{"compound": "monoclinic HfO2", "system": "nearest-neighbor Al_Hf–Cu_i pair, charge +3, spin 1/2, about C1 symmetry, nucleus: Cu with 5 O at 1.80 to 2.36 Å, 1 Al at 2.53 Å and 1 Hf at 2.68 Å, part of the defect, 3.24 Å from the atom with the most spin", "method": "DD-PBE0 on HSE06 geometries", "remark": "not checked against measurements", "⁶³Cu NQCC (eQV_zz/h) [MHz]": 84.6}